Computed values

Formula	Space group	System	Theory	Result	expt.
BaIn4Se7	Pmn21, orthorhombic	-	strained cells' levels (r2SCAN, without spin-orbit coupling)	valence-band deformation potential 2.4 eV	-
Zn2HfO4	C2/m, monoclinic	-	derived from AMSET without the carriers' screening of phonons (r2SCAN's bands fitted to HSE06's, with spin-orbit coupling), and from the phonons' Boltzmann equation (r2SCAN)	maximum n-type thermoelectric figure of merit at 900 K (κ_L scaled from 300 K) 0.0481	-
Sc2Ti2O7	P-1	-	r2SCANh	heat of formation -3.58 eV atom⁻¹	-
Cu2SiSe3	Cc, monoclinic	-	r2SCAN	density ρ 5.25 g/cm^3; energy above the convex hull of competing phases 18 meV/atom; cohesive energy 3.70 eV atom⁻¹	density 5.237 g/cm³ (β, monoclinic, X-ray density)
Bi2TiO5	Cmc21, orthorhombic	temperature: 300	Boltzmann equation in the hybrid HSE06	orientationally averaged κ_ph at room temperature from the BTE with HSE06 force constants 1.47 W/mK; HSE06-BTE phonon thermal conductivity at room temperature, minimised over all directions 1.16 W/mK; lattice thermal conductivity anisotropy ratio κ_max/κ_min at room temperature (BTE, HSE06) 1.63; HSE06 mean relative line width of the phonon modes at room temperature from the Peierls-Boltzmann equation 6.03 %; κ_C/(κ_P + κ_C) at room temperature (phonon BTE, HSE06) 33.70 %	-
RhTi3S6	R-3	-	Meep, on r2SCAN	WGP ER (λ = 193 nm) 19.6 dB; pass-axis transmittance of the wire grid at 193 nm 28 %	-
Zr3O2(11-23) surface	R-3c, rhombohedral	-	r2SCAN	work function 3.40 eV	-
sigma-Ta2Al	P42/mnm	(221) surface	r2SCAN	surface formation energy 2.62 J/m^2	-
MgSnAsP	I212121, orthorhombic	-	r2SCAN	conduction-band density of states effective mass 0.13 m_0; density of states effective mass of holes m_dh 0.89 m_0; minimum energy separation to the next conduction band for states near the CBM 0.45 eV; effective electron mass m_n* in the direction of lowest mass 0.14 m_0; maximum directional electron effective mass 0.14 m_0; energy separation between the CBM and the opposite-spin conduction band edge 0.00 eV	-
InSb2Te4	R-3m, rhombohedral	-	r2SCAN	Fermi-surface variation of the superconducting energy gap Δ calculated with r2SCAN 18 %; intrinsic coherence length ξ_0 from r²SCAN 37 nm; London magnetic penetration depth of the defect-free crystal from r2SCAN 118 nm; twice the first moment of the Eliashberg function α²F(ω) in r2SCAN 67 meV²; ω_log (r2SCAN) 5.9 meV; thermodynamic critical magnetic field at 0 K 55 mT	-
CaV2(PO4)2F2	C2, monoclinic	temperature: 300	HSE06	τ_4ph⁻¹/τ_tot⁻¹ for heat-carrying phonons at room temperature (HSE06, Boltzmann equation) 18.4 %; phonon MFP at 50% of cumulative κ_L at room temperature from the HSE06 Boltzmann transport equation 1.6 nm	-
Ba3IrN3	P63/m	-	r2SCAN	average volume per atom 22.8 Å³/atom	-